| crystal | symmetry | case | method | remark | result |
|---|---|---|---|---|---|
| InGa3P3Sb | Pm | Pb substituting for In, 1 in 4 | DFT (LDA) | - | calculated energy gap between occupied and unoccupied states 0.000 eV |
| In4As3Sb | P1 | - | TPSS | - | calculated energy gap between occupied and unoccupied states 0.000 eV |
| MgO | P3m1 | point defect Cl_O (site 4 of 6), 1 in 24 | DFT-HSE06 | - | calculated energy gap between occupied and unoccupied states 0.000 eV |
| alpha-cristobalite GeO2 | P41212 | Rh substituting for Ge, 1 in 8 | DFT-HSE06 | - | calculated energy gap between occupied and unoccupied states 2.377 eV; M_tot per cell 1 Bohr magnetons; highest spin moment of any atom 0.657 Bohr magnetons |
| zincite (ZnO) | - | point defect Au_Zn, 1 in 18 | DD-r2SCANH | - | calculated energy gap between occupied and unoccupied states 1.861 eV; M_tot per cell 1 Bohr magnetons; highest spin moment of any atom 0.367 Bohr magnetons |
| Hg5SSeTe3 | Cm | point defect Bi_Te (site 3 of 3), 1 in 9 | DFT-HSE06 | - | calculated energy gap between occupied and unoccupied states 0.000 eV |
| Si6Ge5Sn | P-4m2 | neutral point defect H_i, 24-atom cell | GFN1-xTB (tight binding) | - | calculated energy gap between occupied and unoccupied states 0.000 eV |
| Ga2PAs | P21/m | neutral As vacancy, 32-atom cell | DFT-PBEsol | - | calculated energy gap between occupied and unoccupied states 0.000 eV |
| SnGe2Si7 | P1 | neutral Si vacancy (site 6 of 7), 30-atom cell | HSEsol | doubtful: a hybrid seldom loses a moment, so this one has probably kept a false state from its start | calculated energy gap between occupied and unoccupied states 0.000 eV; M_tot per cell 0.000 Bohr magnetons; highest spin moment of any atom 0.002 Bohr magnetons |
| TaNb3As2P2 | P1 | - | SCAN | - | calculated energy gap between occupied and unoccupied states 0.000 eV |
| K2ZrF6 | C2/c | neutral Zr vacancy, 54-atom cell | DFT (LDA) | - | calculated energy gap between occupied and unoccupied states 1.306 eV |
| H4CoO2Br2 | C2/m | neutral point defect Cu_i, 27-atom cell | DFT-HSE06 | - | calculated energy gap between occupied and unoccupied states 1.176 eV; M_tot per cell 8 Bohr magnetons; highest spin moment of any atom 2.626 Bohr magnetons |
| Pb5S3Se2 | C2/m | - | SG4 | - | calculated energy gap between occupied and unoccupied states 0.160 eV |
| AlSc4N5 | R-3m | point defect Si_N (site 1 of 3), 20% Si | DFT-r2SCAN | - | calculated energy gap between occupied and unoccupied states 0.000 eV |
| AgCuF6 | R-3 | Zn substituting for Cu, 1 in 4 | DFT-PBEsol | - | calculated energy gap between occupied and unoccupied states 0.000 eV |
| HfZrTiPdNi3As4 | P1 | neutral Ni vacancy (4-fold site), 33-atom cell | r2SCAN+rVV10 | - | calculated energy gap between occupied and unoccupied states 0.000 eV |
| Sn5S8Se2 | P-3m1 | Cl substituting for S (site 3 of 4), 1 in 24 | r2SCAN+D3(BJ) | - | calculated energy gap between occupied and unoccupied states 0.000 eV |
| skippenite (Bi2Se2Te) | R-3m | point defect Cl_Se, 1 in 14 | HSE06+D3(BJ) | - | calculated energy gap between occupied and unoccupied states 0.000 eV |
| Ga7As6Sb | Cm | neutral point defect Sb_As (site 5 of 6), 42-atom cell | DFT-PBEsol | - | calculated energy gap between occupied and unoccupied states 0.000 eV |
| defect stannite ZnGa2Se4 | I-42m | neutral Ga vacancy, 35-atom cell | PBE0-1/3 | - | calculated energy gap between occupied and unoccupied states 1.268 eV; M_tot per cell 3 Bohr magnetons; highest spin moment of any atom 0.432 Bohr magnetons |
| Cd3Hg2Se2Te3 | Cm | point defect In_Cd (next to 4 Te), 1 in 9 | DFT-PBEsol | - | calculated energy gap between occupied and unoccupied states 0.000 eV |
| B20 RuGe | - | point defect Li_Ru, 12.5% Li | DFT-PBEsol | - | calculated energy gap between occupied and unoccupied states 0.000 eV |
| wolframite-type ScTaO4 | P2/c | point defect C_O (next to 2 Sc and 1 Ta), 1 in 16 | HISS | - | calculated energy gap between occupied and unoccupied states 3.180 eV; M_tot per cell 2 Bohr magnetons; highest spin moment of any atom 1.116 Bohr magnetons |
| Sr3Al2P4 | C2/c | point defect Ti_Al, 25% Ti | DD-r2SCANH | - | calculated energy gap between occupied and unoccupied states 1.128 eV; M_tot per cell 1 Bohr magnetons; highest spin moment of any atom 0.742 Bohr magnetons |
| RuAl2 | I4/mmm | point defect Hg_Al, 5.56% Hg | DFT-r2SCAN | - | calculated energy gap between occupied and unoccupied states 0.000 eV |
| In2Al4P5As | P3m1 | point defect Sn_In (site 1 of 2), 25% Sn | r2SCAN+rVV10 | - | calculated energy gap between occupied and unoccupied states 0.000 eV |
| Si8CGe7 | Pmm2 | neutral point defect Va_Si (site 2 of 6), 32-atom cell | optPBE-vdW | - | calculated energy gap between occupied and unoccupied states 0.000 eV |
| NaInSb | P1 | point defect As_Sb (8-fold site), 1 in 12 | DFT-PBEsol | - | calculated energy gap between occupied and unoccupied states 0.000 eV |
| CaAuP | P63/mmc | point defect As_P, 1 in 8 | DFT-HSE06 | - | calculated energy gap between occupied and unoccupied states 0.054 eV |
| Hf3ZrS5Te3 | Pm | - | HISS | - | calculated energy gap between occupied and unoccupied states 0.108 eV |
| TiCoPtAl | R3m | neutral point defect Va_Ti, 32-atom cell | DFT-PBEsol | doubtful: the moment doesn't fit the electron count, so bands are partly filled on this k-mesh | calculated energy gap between occupied and unoccupied states 0.000 eV |
| In7P3As3Sb | Imm2 | point defect Te_P (site 2 of 3), 1 in 6 | DFT-HSE06 | - | calculated energy gap between occupied and unoccupied states 0.000 eV |